Computed values

r2SCAN+rVV10 gives a (010) slab of Mn3FeGe2 in Ibam, #72 a surface energy of 1.21 J/m2.
DFT-r2SCAN predicts that a (101) slab of MgHf2N3 in Pnma, #62 has a surface energy of 1.76 J/m2.
DFT-r2SCAN gives the (21-31) surface of ZrTi2 in P6/mmm a surface energy of 2.01 J/m2.
DFT-r2SCAN gives a (041) slab of Er2Ir3Sn5 in Cmc21, #36 a surface energy of 1.17 J/m2.
DFT-r2SCAN gives a (001) slab of Sr2Au5Zn5 in Pmmm, #47 a surface energy of 0.80 J/m2.
DFT-r2SCAN gives a (110) slab of pyrochlore Y2Pt2O7 a surface energy of 2.32 J/m2.
r2SCAN+rVV10 gives the (001) surface of ZrSnTe in P4/nmm a surface energy of 0.56 J/m2.
r2SCAN+rVV10 predicts that a (010) slab of AgIn2AsTe2 in Cc, #9 has a surface energy of 0.53 J/m2.